r²SCAN gives Hf5SnC3S in R3m a shear modulus of 122 GPa and a Young's modulus of 296 GPa.

r²SCAN+rVV10 gives cubic potassium bismuthide a shear modulus of 8 GPa and a Young's modulus of 20 GPa.

r²SCAN gives Ni6CuBe2 in Immm a shear modulus of 69 GPa and a Young's modulus of 187 GPa.

r²SCAN predicts that B33 HfNi has a shear modulus of 35 GPa and a Young's modulus of 97 GPa.

GGA-PBE gives rhombohedral C₂ScW in R3̄m, #166 a shear modulus of 184.1 GPa and a Young's modulus of 446 GPa.

r²SCAN+U predicts that trigonal BFO (BiFeO₃) in P31c, #159 has a shear modulus of 28.9 GPa and a Young's modulus of 78 GPa.

r²SCAN gives KHgVO4 in Cmcm a shear modulus of 16 GPa and a Young's modulus of 43 GPa.

r²SCAN predicts that monoclinic In₂NiPd in C2/m, #12 has a shear modulus of 44 GPa and a Young's modulus of 117 GPa.